Simulation summary

When Co$_{2}$Al$_{3}$ [R-3m, No. 166] is calculated with HSE12, the calculated band gap is 0.00 eV. When the (10-10) surface of VGaO3 [P63/mmc] (5.5 Å film) is calculated with DFT-r2SCAN (remark: doubtful), the calculated band gap is 0.00 eV. When a (010) surface slab of ScBiS$_{2}$ (about 7 Å thick ({11-20} on the underlying hexagonal axes), with Y for the outermost Sc) is calculated with vdW-DF-cx, the calculated band gap is 0.00 eV. We ran sX-LDA on an isolated sheet of SnPtO$_{4}$ [C2/m, No. 12] (3 layers) and found that its calculated band gap is 3.78 eV. When Mg$_{2}$Y$_{4}$MnCrB$_{2}$ [I4/mmm, No. 139] is calculated with DFT-r2SCAN, the calculated band gap is 0.00 eV. When Fe4Pt5Ni [P4/mmm] is calculated with HISS, the calculated band gap is 0.00 eV. When TiIrCo$_{4}$ [F-43m, No. 216] is calculated with DFT-PBEsol, the calculated band gap is 0.00 eV. When the (101) surface of U$_{2}$SbN$_{2}$ [I4/mmm, No. 139] (3.6 Å film) is calculated with DFT-r2SCAN, the calculated band gap is 0.00 eV. We ran DFT (LDA) on the (11-20) surface of NiAs-type TiSe [P6$_{3}$/mmc, No. 194] (10.1 Å film) and found that its calculated band gap is 0.00 eV. We ran TM on the (010) surface of Hf$_{2}$ZrIrAu$_{2}$Al$_{3}$ [Amm2, No. 38] (5.8 Å film) and found that its calculated band gap is 0.00 eV. We ran DFT (LDA) on the (110) surface of HfTiTaPd [P4mm, No. 99] (4.6 Å film) and found that its calculated band gap is 0.00 eV. When Ti$_{2}$RhSi$_{2}$ [C2/m, No. 12] is calculated with DFT (LDA), the calculated band gap is 0.00 eV.